Computed values

N on C's site with added H near the interface of SiO2 on 4H-SiC(11-20), 2.4 Å into the 4H-SiC from interface 1 | r2SCAN meta-GGA (remark: one site in one model; shallow levels aren't counted; the passivant doesn't stay bonded at the defect) | stable charge across the gap of 4H-SiC 0.00 e